According to MS-B86bl, In4N3Te (Pm-3m) has a density of states within about 0.4 eV of the Fermi level of 0.138 states/eV per atom.

According to r²SCAN+rVV10, Ga3B2P5 (Imm2) has a hole mass (harmonic mean over directions) of 0.244 m_e.